Ir(111)-(2×2) with 0.25 ML of O in fcc sites, Br atom (bonded to 3 Ir of the surface; Br-surface Ir 2.60 to 2.62 Å) of reacted SiBr4 (split into Br2Si (on Ir and O) and 2 × Br (on Ir)), surface concentration Γ = 0.98 nm⁻² by PBEsol ΔSCF on r2SCAN+rVV10 geometries (remark: not checked against measurements; other products may be lower) => Br 3d5/2 BE shift (after adding the work function of the surface without adsorbates, reference: Br attached to Si in SiBr₄ vapor) -1.65 eV